Q: What does rigid-ion Morse (force field) give for the (001) surface plane of Sr₂ZnO₃ in C2/c (d_slab = 5.9 Å)?
A: The γ_surf is 0.98 J m-2.

Q: What does DFT-r2SCAN give for the (100) surface plane of NaAuI₃ in C2/m (d_slab = 11.0 Å)?
A: The γ_surf is 0.07 J m-2.

Q: What does mBEEF give for the (110) surface plane of Y₂RhPd in Fm3̄m (d_slab = 9.7 Å) (remark: doubtful: it includes the strain energy of another functional's geometry)?
A: The γ_surf is 1.10 J m-2.

Task: estimate the DFT (LDA) result for the (100) surface plane of Pd₄CuSn in C2/m (d_slab = 9.0 Å) (remark: doubtful: it includes the strain energy of another functional's geometry).
Answer: γ_surf 1.67 J m-2

Q: What does DFT-PBEsol give for the (110) surface of Ag2PdSnF8 in P-1 (7.5 Å film)?
A: The γ_surf is 0.08 J m-2.

Task: estimate the DFT-PBEsol result for the (110) surface plane of Cr₃GaC in Cmcm (d_slab = 5.4 Å) (remark: doubtful).
Answer: γ_surf 2.74 J m-2

Task: estimate the DFT-HSE06 result for the (112̄0) surface plane of Ru₃Ni in P6̄m2 (d_slab = 6.7 Å) (remark: doubtful: it includes the strain energy of another functional's geometry).
Answer: γ_surf 3.31 J m-2

Task: estimate the PET-OMAD-S (machine-learned potential) result for the (010) surface plane of LaAsP in P2₁/c (d_slab = 13.4 Å).
Answer: γ_surf 0.69 J m-2

Q: What does DFT-r2SCAN give for the (010) surface plane of Ni₂Si in Pmmn (d_slab = 5.6 Å)?
A: The γ_surf is 2.08 J m-2.

Task: estimate the DFT-HSE06 result for the (101) surface plane of PtAl₄Ge in P4/mmm (d_slab = 13.8 Å) (remark: doubtful: it includes the strain energy of another functional's geometry).
Answer: γ_surf 0.94 J m-2

Q: What does DFT-PBEsol give for the (010) surface plane of Ca₂ZrO₄ in Pbam (d_slab = 14.7 Å)?
A: The γ_surf is 1.16 J m-2.

Q: What does DFT-r2SCAN give for the (100) surface of Pb3S2Se in Immm (6.3 Å film)?
A: The γ_surf is 0.64 J m-2.

Task: estimate the DFT-r2SCAN result for the (101̄0) surface plane of Sc₆FeSe₂ in P6̄2m (d_slab = 12.7 Å).
Answer: γ_surf 0.66 J m-2

Task: estimate the DFT-r2SCAN result for the (110) surface plane of Ta₂NbRu₂Cu in P4mm (d_slab = 6.4 Å).
Answer: γ_surf 2.27 J m-2

Q: What does PET-OMat-S (machine-learned potential) give for the (010) surface plane of Ta₂Rh₃ in Fdd2 (d_slab = 6.6 Å)?
A: The γ_surf is 2.53 J m-2.

Q: What does DFT-PBEsol give for the (101̄1) surface plane of ZrFe₆Ge₆ in P6/mmm (d_slab = 7.6 Å) (remark: not the ground state)?
A: The γ_surf is 1.73 J m-2.